DFT results

* InGaZnO<sub>4</sub> (amorphous, low density, 4.75 g/cm³), O atom (bonded to 4 Zn; 2.76 Å from the defect) at an O vacancy holding two H (charge +2; as one H on metal and a hydroxyl; the missing O was bonded to 2 In and 1 Zn; nearest metals In at 2.0 Å, Zn at 2.5 Å, Zn at 2.8 Å, Zn at 3.7 Å and Ga at 4.0 Å): DFT (r2SCAN) (remark: such values missed their lab check; a learned potential made the glass; includes a lasting rearrangement of the glass) C_Q(¹⁷O) 2.32 MHz, EFG tensor asymmetry 0.76